DFT results

With PBEsol on r2SCAN geometries, we obtain for Ag migration by the vacancy mechanism in IrAl (space group Pm-3m) (on Ir's site, paired with a vacancy of Ir) (remark: not checked against measurements) a vacancy–solute binding energy, positive for attraction of -0.06 eV.
Calculations on a 6-layer stack of BN in Ab Bc Ab Bc Ca Ab stacking (sites lettered from the bottom, anions in capitals) with optB86b-vdW (remark: not checked against measurements) yield a vdW gap d_vdW between layers 1 and 2 from the bottom (atomic plane to atomic plane) of 3.258 Å, a vdW gap d_vdW between layers 2 and 3 from the bottom (atomic plane to atomic plane) of 3.246 Å, a vdW gap d_vdW between layers 3 and 4 from the bottom (atomic plane to atomic plane) of 3.246 Å, a vdW gap d_vdW between layers 4 and 5 from the bottom (atomic plane to atomic plane) of 3.250 Å and a vdW gap d_vdW between layers 5 and 6 from the bottom (atomic plane to atomic plane) of 3.258 Å.
Calculations on Mg_Mo in MoSi₂(10-11) (hexagonal, Si termination, site depth 2.4 Å) with RPBE on rescaled rev-vdW-DF2 geometries (remark: the same calculation in rev-vdW-DF2 missed its lab check on pure metals; metastable, as a structure with a displaced host atom lies lower) yield a Mg-for-Mo substitution energy vs. solid magnesium and molybdenum of 2.43 eV and a seg. energy (ref. like site at depth 4.6 Å, negative favors this site) of -0.21 eV.
With r2SCAN ΔSCF on r2SCAN+rVV10 geometries, we obtain for an I atom (bonded to Ti, and to Al of the surface; I-Ti 3.14 Å, I-surface Al 2.61 Å; one of 2 alike) of intact adsorbed TiI4 on Al₂O₃(0001) (α phase, clean surface) (adsorption density 0.73 nm⁻²) (remark: not checked against measurements; partly dissociated, with a bond stretched by over 18%; at best metastable, as a reacted form is lower) a core-level I 3d5/2 binding-energy shift (relative to I bonded to Ti in gaseous titanium tetraiodide) of -1.68 eV, an initial-state part of the I 3d5/2 shift (relative to I bonded to Ti in gaseous titanium tetraiodide) of -0.94 eV and a final-state (screening) part of the I 3d5/2 shift (relative to I bonded to Ti in gaseous titanium tetraiodide) of -0.74 eV.
With r2SCAN+rVV10 on r2SCAN geometries, we obtain for one impact of a neutral 25 eV Kr atom on CH₃-functionalized amorphous SiO₂ (4.1 Si-CH₃ per nm²) (incident along the normal, aimed at a point 0.1 Å from the highest Si atom, on a line that passes 1.28 Å from H 1.7 Å above the top and 1.40 Å from C 0.8 Å above the top, slab at 0 K, at the moment of the greatest force on the projectile) (remark: not checked against measurements; one trajectory, not a mean; a learned potential made the glass) an E_pot relative to the resting slab plus the isolated projectile of 11.24 eV.
Calculations on the reaction cod* + O* → cyclo[CCH₂CH₂CHCHCH₂CH₂CH]* + OH* on Ir(100) (cod: 1,5-cyclooctadiene) with rev-vdW-DF2 yield a C-H separation at the saddle point for the dissociating bond of 1.37 Å, a d_TS(H-O), forming bond of 1.25 Å, a TS imaginary mode frequency with a frozen slab (absolute value) of 1495 cm⁻¹, a net atomic Bader charges summed over the adsorbate in the transition state of -0.74 e and a ZPE correction to E_a,fwd of -0.14 eV.
With r2SCAN, we obtain for a pair made of a phosphorus-on-indium antisite defect and a phosphorus-on-indium antisite defect in zinc-blende InP (charge 0, C1 symmetry, local vibrational mode: the 12th highest of 15 found about its light atoms, shared by the defect's P and P, in a phonon gap) (remark: further local modes may be missing) an angle between the atomic displacement and a ⟨110⟩ axis, on the defect P with the shorter nearest-P distance of 15 deg.
Calculations on C on As's site at the As core of the 30° Shockley partial in cubic AlAs (space group F-43m) (Burgers vector 1/6⟨112⟩, line along ⟨110⟩, glide plane (111), core structure: glide set, with its core atoms paired along the line, one defect per 16.1 Å of line) with r2SCAN (remark: this method missed its lab check in Si; includes the potential of a charged line, which depends on the cell) yield a binding energy to the dislocation in charge state -1 (positive = attractive) of 0.63 eV.
With PBEsol on HSE06 geometries, we obtain for an osmium dopant on a hafnium site in monoclinic HfO₂ (space group P2₁/c) (charge -3, spin 1/2, about C1 symmetry, nucleus: O with 1 Os at 1.97 Å and 2 Hf at 1.98 to 2.10 Å, 1.97 Å from the atom with the most spin) (remark: this charge is never the stable one) an isotropic ¹⁷O hyperfine constant A_iso of -1.54 MHz, an anisotropic ¹⁷O hyperfine coupling constant b (A∥ = a + 2b) of -11.9 MHz, an oxygen-17 quadrupole coupling constant (QCC) of -2.19 MHz and a Voronoi spin population of the atom of 0.087 electrons.
Calculations on the reaction HCOOH* → HCO* + OH* on Mo(321) precovered with 10.8 F per nm² (1.11 nm² cell) with r2SCAN+rVV10//rev-vdW-DF2 (remark: the same calculation in rev-vdW-DF2 missed its lab check on clean surfaces' barriers) yield a reaction barrier measured from the adsorbed reactant of 0.39 eV and a ΔΔE_TS (covered − clean, each vs. gas phase) of 1.36 eV.
Calculations on PH₃ on the GaN(0001) surface with three F atoms per four top-layer Ga (0.95 intact molecules per nm²) with ωB97M-V//r2SCAN+rVV10 (remark: not checked against measurements; the slab has an unscreened polarization field; a bond of the surface opens) yield a ΔE_ads (negative means binding) of -1.71 eV.
Calculations on the band of the bend of SiH bonded to three Si (4 modes per cell) at the reacting site after the step Br* + H* → HBr(g) (at two bonded surface atoms (Ge-Br and Ge-H)) on H/Si(110) (H-capped everywhere but the reacting site) (1.3 nm² surface cell) with rev-vdW-DF2 (remark: the product may have lower forms) yield an intensity-weighted mean harmonic frequency of 603 cm⁻¹.
With ωB97M-V//ωB97X-D3(BJ), we obtain for the gas-phase dissociative ionization e⁻ + SbH(tBu)2 → Sb(tBu)2 + H⁺ + 2 e⁻ (remark: not checked against measurements) a 0 K thermochemical threshold energy of 16.28 eV.
With rev-vdW-DF2, we obtain for Cu(P(CH3)3)(acac) adsorbed on Al-terminated θ-CuAl2(001) precovered with 1.6 acac per nm² (1.83 nm² cell, acac: acetylacetonate) (remark: the surface itself rearranges; an adsorbed state may be short-lived; it may split as it lands) a net atoms-in-molecules (AIM) charge of the adsorbate of -2.99 e, a work function change upon adsorption, ΔΦ of -0.37 eV and a highest unscaled harmonic adsorbate frequency ω_max of 3059 cm⁻¹.
Calculations on a C atom (bonded to H and 2 C, and to Ru of the surface; one of 2 alike) of intact adsorbed HfCp2Me2 on bare Ru(0001) (coverage 0.99 per nm²) with RPBE ΔSCF on r2SCAN+rVV10 geometries (remark: its lab check passed, but had no case like this; partly dissociated, with a bond stretched by over 18%) yield a C 1s binding energy (referenced to the Fermi level, calibrated to one measured line) of 284.08 eV.
Calculations on N on O's site next to N on O's site in rutile SnO2 (space group P42/mnm) (charge -1, Cs but nearly C2h symmetry, local vibrational mode: the highest of 2, mainly a stretch of Sn-N) with RPBE at r2SCAN's lattice (remark: its lab check passed, but had no case like this) yield a harmonic wavenumber ν̃ of 796 cm⁻¹.